First-principles data

formula & space group & case & measured & method & remark & result \\
\hline
PbCdS₂ & R3̄m, rhombohedral & In_Pb, 1 of 7 replaced & - & DFT (PBEsol) & doubtful & ΔE_sub 0.41 eV \\
InNbSi₂ & R3m, rhombohedral & (112̄0) facet, slab thickness = 3.4 Å & - & PET-MAD-S 1.6 (machine-learned potential) & - & γ_surf 0.89 J/m^2 \\
diamond cubic Si & Fd-3m & (111) surface, 12.6 Å film, hydrogen-capped & bulk Si (diamond structure, Fd-3m): band gap = 1.12 eV & DFT (PBEsol) & - & computed E_gap 0.86 eV \\
Mo₄S₄SeTe₃ & Pm, monoclinic & v_Te× (site 3 of 3), 24-atom supercell, elemental reference states & - & DFT-LDA & doubtful: it includes the strain energy of another functional's geometry & formation enthalpy 2.54 eV \\
Zr₃CN₂ & Immm, orthorhombic & - & - & DFT (PBE) & - & V/N 12.5 Å^3/atom \\
TaWMoN₃ & P3m1, trigonal & Nb_Ta, 1 of 4 replaced & - & DFT (PBEsol) & - & lattice parameter a 2.880 Å; lattice parameter c 8.550 Å; average bond length at the dopant site (6 nearest neighbors) 2.209 Å; volumetric strain based on volume per atom -0.026 % \\
Li₂VO₃ & Cc, monoclinic & (010) facet, slab thickness = 8.5 Å & - & DFT (PBE) & - & magnetic moment per atom 0.17 Bohr magnetons per atom \\
ordered Ge₀.₁₂₅Si₀.₈₇₅ & P4̄3m, cubic & Siᵢ×, supercell size: 32 atoms & - & HSE06 hybrid DFT & doubtful: the moment doesn't fit the electron count, so bands are partly filled on this k-mesh & computed widest DOS gap near the Fermi level E_F 0.853 eV; computed gap between the highest occupied and lowest unoccupied levels 0.000 eV; M_tot per cell 0.727 μ_B; maximum site-projected spin moment 0.056 μ_B \\